First-principles data

| formula | space group | case | theory | remark | log10 of the vacancies per host atom needed to trap half of the P (100 °C) | log10 of the vacancies per host atom needed to trap half of the P (400 °C) | log10 of the vacancies per host atom needed to trap half of the P (800 °C) |
|---|---|---|---|---|---|---|---|
| wolfram | Im-3m | P at a vacancy trap site | RPBE on rescaled r2SCAN geometries | not checked against measurements | -100.6 | -56.2 | -35.7 |
| titanium disilicide | Fddd | phosphorus trapped by the silicon vacancy | r2SCAN | not checked against measurements; a lower, broken-up form of the interstitial isn't counted | -69.4 | -38.3 | -23.8 |
| elemental rhodium | Fm-3m | P at a vacancy trap site | r2SCAN | not checked against measurements; it has a very soft mode at the vacancy, so its vibrations are rough | -41.7 | -24.3 | -16.3 |
| Ru | P63/mmc | P trapped at a vacancy | RPBE on rescaled r2SCAN geometries | not checked against measurements; the small cell strains the interstitial, raising its energy | -74.8 | -42.3 | -27.2 |